Calculated properties

## cubic Si (space group Fd3̄m, No. 227), substitutional Be on the Si site at the 90° Shockley partial dislocation, Burgers vector 1/6⟨112⟩, line along ⟨110⟩, glide plane (111), core structure: glide set, with the double-period reconstruction, one defect per 15.4 Å of line
r2SCAN results
remark: this method missed its lab check
binding energy to the dislocation (positive = attractive) at a Fermi level 0.07 eV above the VBM: 0.72 eV
binding energy to the dislocation (positive = attractive) at a Fermi level 0.59 eV above the VBM: 0.29 eV

## cubic SiC (space group F4̄3m, No. 216), Ti_Si at the Si core of the 30° Shockley partial dislocation, Burgers vector 1/6⟨112⟩, line along ⟨110⟩, glide plane (111), core structure: glide set, with its core atoms paired along the line, one defect per 12.3 Å of line
HSE06 on r2SCAN geometries results
remark: the same calculation in r2SCAN missed its lab check in Si
binding energy to the dislocation in charge state 0 (positive = attractive): 0.64 eV

## cubic GaAs (space group F4̄3m, No. 216), copper replacing gallium at the arsenic core of the Lomer edge dislocation, Burgers vector 1/2⟨110⟩, line along ⟨110⟩, glide plane (001), core structure: 5/7 ring, one defect per 16.0 Å of line
r2SCAN results
remark: this method missed its lab check in Si; includes the potential of a charged line, which depends on the cell; the crystal between the cell's cores is strongly sheared
binding energy to the dislocation (positive = attractive) at a Fermi level 0.24 eV above the VBM: 1.09 eV
binding energy to the dislocation (positive = attractive) at a Fermi level 0.37 eV above the VBM: 1.22 eV